First-principles data

the gas-phase reaction Si(NMe2)3(SMe) → Si(NMe2)3 + SMe was studied in PBE0-D3(BJ), where its Si-S internuclear distance to the outgoing ligand in the undissociated reactant equals 2.150 Å, its summed Wiberg-Mayer bond order to the departing ligand equals 0.86, its relaxed force constant of the dissociating bond equals 215 N/m, its Bader charge of the leaving ligand in the reactant equals -0.72 e and its electronic dissociation energy to unrelaxed fragments equals 386 kJ mol⁻¹.